Calculated properties

| crystal | system | functional | remark | total energy with respect to the polar structure [meV per 4-atom cell] |
|---|---|---|---|---|
| SnS-structured monolayer SnSe | at +2% strain along the zigzag axis with the other axis held, in a form with the polar displacement turned along the zigzag axis, on the polar form's lattice | DFT (LDA) | not checked against measurements; the polar form is unstable | -3.06 |
| an SnS-type monolayer of GeS | at +4% strain along the zigzag axis with the other axis held, in a form with no polar shift, on the polar form's lattice | DFT-PBEsol | not checked against measurements | 98.82 |